fluorinated monoclinic HfO2(-111), with 18.3 F per nm², reaction Hf* + 4 F* + 2 SiCl4(g) → Hf vacancy + HfF2Cl2(g) + 2 SiFCl3(g) at a top Hf atom (originally bonded to 6 F; already out on the surface, 6.3 Å from its lattice site), in a rebuilt form of the surface, 1.31 nm² cell by ωB97M-V//r2SCAN+rVV10 (remark: r2SCAN+rVV10 missed its lab check on which materials etch; the surface has many rebuilt forms, and lower ones may exist; the surface is metastable, as it has a lower form) => overall reaction energy per atom removed 1.91 eV
Mo-O bond breaking by H$_2$PO$_4$⁻(aq) in MoO$_3$ modeled as a MoO$_2$(OH)-OMoO$_2$OH cluster, 3 further explicit waters, etchant at 1 mol/L, a path on which the metal first binds the new group by PBE0-D3(BJ)/SMD//B3LYP-D4 (remark: this method missed its lab check; the change with temperature is unreliable; the metal has fewer neighbors than in many solids, so may react far more easily than its film; the metal may hold too few waters; ωB97M-V's barriers on metals are below measured ones; forms with a further bridge, which can be much lower, were left out) => log10 of the Eyring rate per bond in s⁻¹ (80 °C, 1 mol/L of etchant) 6.7, log10 of the Eyring rate per bond in s⁻¹ (160 °C, 1 mol/L of etchant) 7.8
bare Co(0001), band of the antisymmetric Mo-Cl stretch of Cl bonded to Co and Mo (one mode per cell) at the reacting site after the step MoOCl4 → MoOCl3* + Cl*, 0.8 nm² cell by DFT (PBEsol) (remark: the product may have lower forms) => mean length of the stretching bonds 2.352 Å
a-InGaZnO (In:Ga:Zn = 2:1:3), O atom (bonded to 1 In, 1 Ga and 2 Zn; 2.60 Å from the defect) at interstitial H (charge +1; as a hydroxyl; nearest metals Ga at 2.4 Å, Zn at 2.6 Å, Zn at 2.7 Å, In at 2.7 Å and Ga at 3.0 Å) by DFT (r2SCAN) (remark: such values missed their lab check; a learned potential made the glass; the sign means little, as η is near 1) => quadrupole coupling C_Q of ¹⁷O -1.84 MHz, field-gradient asymmetry η 0.97
elementary step (CH$_3$)$_3$CNH$_2$* → (CH$_3$)$_3$CNH* + H* on NH-covered Mo(110) with 10.7 preadsorbed NH per nm², 1.12 nm² cell by harmonic transition-state theory on RPBE//rev-vdW-DF2 (remark: may be too fast, as any rise to the separated fragments isn't counted; the reactant is unbound in this method, so this means little) => log10 of the forward rate constant in s⁻¹ (200 °C) 0.6, log10 of the forward rate constant in s⁻¹ (300 °C) 2.8, log10 of the forward rate constant in s⁻¹ (400 °C) 4.4
BPSG with an atomic ratio B:P:Si = 3:2:14 (modeled as Si$_{28}$B$_6$P$_4$O$_{75}$), reaction B-O + CH3OH → B-OCH3 + H-O of one molecule with one B-O bond, at one 1.37 Å bond picked for a low transition state, with the attacked B bonded to 3 O, and the leaving O to 1 B and 1 Si at an angle of 125° to the bond, in the product by r2SCAN+rVV10 (remark: the glass is a bond-switching model) => Bader charge of the attacked B 2.42 e, Bader charge of the leaving O -1.46 e, Bader charge of the molecule's O -1.39 e, Bader charge of the transferred H 0.65 e
clean Pd(111) surface, C atom (in C2H5; bonded to 3 H and C; one of 2 alike) of reacted AlEt3 (split into C2H5Al (on Pd) and 2 × C2H5 (on Pd)), coverage 0.95 per nm² by r2SCAN ΔSCF on r2SCAN+rVV10 geometries (remark: its lab check passed, but had no case like this; other products may be lower) => core-level C 1s binding energy (from the Fermi level, calibrated to one measured line) 283.94 eV
amorphous phase of GeS$_2$, reaction S-S + CH3OH → S-OCH3 + H-S of one molecule with one S-S bond, at one 2.06 Å bond picked for a low transition state, with the attacked S bonded to 1 S and 1 Ge, and the leaving S to 1 S and 1 Ge at an angle of 100° to the bond by rev-vdW-DF2 on r2SCAN+rVV10 geometries (remark: barely checked against measurements; a learned potential made the glass; other bonds change too; probably about 0.2 eV too low, to judge by coupled cluster on molecules; the highest of 2 saddles; a higher saddle may lie on the way) => transition-state energy (relative to the free gas and the empty glass) 2.20 eV, activation barrier (from the molecule's lowest state beside the bond) 2.81 eV
solid Ti(C6H10NO2)2(OtBu)2 (C6H10NO2 has SMILES CC([O-])=CC(=O)N(C)C), molecular crystal, space group C2/c, 2 formula units per primitive cell by PBE0-D4//rev-vdW-DF2 (remark: the same calculation in rev-vdW-DF2 missed its lab check on differences between like compounds) => sublimation enthalpy at 298 K 126.2 kJ/mol
an O vacancy with added H and F near the interface of orthorhombic Hf0.5Zr0.5O2(100) on amorphous SiO2, 0.7 Å into the orthorhombic Hf0.5Zr0.5O2 from interface 1 by HISS (remark: one site in one model; its depth differs with its charge; the same calculation in HSE06 missed its lab check) => transition level above valence band of orthorhombic Hf0.5Zr0.5O2 (+2/0) 4.95 eV, transition level above valence band of orthorhombic Hf0.5Zr0.5O2 (0/-2) 5.95 eV
a-InGaZnO (In:Ga:Zn = 1:1:4), O atom (neighbours Ga at 1.86 Å (which has 4 O), Zn at 1.95 Å (4 O), Zn at 1.95 Å (4 O)), defect-free, quenched sample 5, 1 eV broadening, energy scale calibrated to ZnO's measured peak by LAK with a full core hole on r2SCAN geometries (remark: such values missed their lab check; a learned potential made the glass) => onset of the O K-edge absorption (where the cross-section reaches 0.25 Mb) 531.98 eV, centroid of the O K-edge absorption (over 528 to 548 eV) 538.42 eV, peak energy of the O K-edge absorption (1st of 2 peaks) 534.5 eV, peak energy of the O K-edge absorption (2nd of 2 peaks) 536.5 eV
antipolar orthorhombic (Pbca) ZrO$_2$ doped with 6.25 cat.% Ce, clamped to the polar phase's (111) plane at +1% biaxial strain, in its own lowest orientation, one quasi-random Zr30Ce2O64 cell by DFT (r2SCAN) (remark: not checked against measurements) => energy relative to the polar Pca21 film -2.2 meV per formula unit
Zn-Zr co-doped wurtzite AlN with 16.7% Zn and 16.7% Zr on the cation sites, (0001) film at -1% biaxial strain, one quasi-random Al32Zn8Zr8N48 cell, lowest unconstrained path found for polarization reversal in 48 formula units by DFT-LDA (remark: not checked against measurements) => switching barrier 76.2 meV per formula unit
F on O's site in amorphous In-Ga-Zn oxide (In:Ga:Zn = 10:1:1), at an O site originally bonded to Ga at 1.86 Å, In at 2.18 Å, In at 2.24 Å, In at 2.28 Å by DFT (r2SCAN) (remark: a learned potential made the glass; not checked against measurements; one site in one model; includes a lasting rearrangement of the glass) => Fermi level, counted upwards from the conduction band minimum, at which the ion takes two electrons and parts into a neutral O vacancy and a distant ion (charge +1) 0.94 eV
amorphous phase of HfSiO$_4$, reaction Si-O + CH3OH → Si-OCH3 + H-O of one molecule with one Si-O bond, at one 1.66 Å bond picked as typical, with the attacked Si bonded to 4 O, and the leaving O to 1 Si and 2 Hf at angles of 100° and 101° to the bond by r2SCAN+rVV10 (remark: a learned potential made the glass) => calculated gap of the cell at Γ (before the molecule comes) 4.64 eV, calculated gap of the cell at Γ (with the molecule beside it, before it reacts) 4.71 eV, calculated gap of the cell at Γ (in the product) 4.68 eV
clean Ir(111) surface, surface Ir atom (bonded to 9 Ir, and to C of the adsorbate; 0.1 Å above the adsorbate-free surface's top heavy atom) beside the adsorbed product of the step OMe* → H2C=O* + H* (earlier: OMe is adsorbed alone), coverage 0.98 per nm² by r2SCAN+rVV10 (remark: the product may have lower forms) => shortest bond length Ir-Ir 2.69 Å, longest bond length Ir-Ir 2.76 Å, bond length Ir-C (to the adsorbate) 2.08 Å